Calculated properties

orthorhombic Ga2AlBi3 intermetallic [Pmm2]; PET-OMAD-S (machine-learned potential); E_f 0.08 eV per atom